At the DFT-r2SCAN level, ZnCa$_2$Ge$_2$ (C2/m) shows a reflectance (450 nm) of 54 %, a reflectance (550 nm) of 50 %, a reflectance (633 nm) of 49 % and a reflectance (650 nm) of 48 %.

According to r2SCAN shifted to the HSE06 gap, monoclinic double perovskite TaLuSr$_2$O$_6$ has an onset of direct absorption at 1 per μm of 5.60 eV, a calculated onset above band gap of 0.11 eV, an onset of direct absorption at 10 per μm of 5.79 eV, a direct absorption at 589 nm of 0.00 per μm and an efficiency of an ideal solar cell 0.5 μm thick by direct absorption of 0.0 %.